Simulation summary

crystal	space group	case	theory	result
Hf3N	#167	(11-20) surface plane, 11.0 Å slab	r2SCAN meta-GGA	average nearest-neighbor distance ⟨d_NN⟩ 2.197 Å; film thickness (nucleus to nucleus) 9.810 Å; closest atom–atom distance 2.112 Å
O4RuTi	#14	(001) surface plane, 7.3 Å slab	r2SCAN meta-GGA	work function φ 5.57 eV